Within r2SCAN+rVV10, a surface Si atom (bonded to 3 Si, and to In of the adsorbate; 0.4 Å below the adsorbate-free surface's top heavy atom; one of 2 alike) beside reacted InCl3 (split into In (on Si) and 3 × Cl (on Si)) on Si(100)-p(2×2) (clean, buckled dimers) (adsorbed at a surface density of 0.85 × 10¹⁴ per cm²) (remark: other products may be lower) is found to have a Si-Si bond length (min) of 2.35 Å, a longest Si–Si bond of 2.41 Å and a d(Si–In_ads) of 2.70 Å.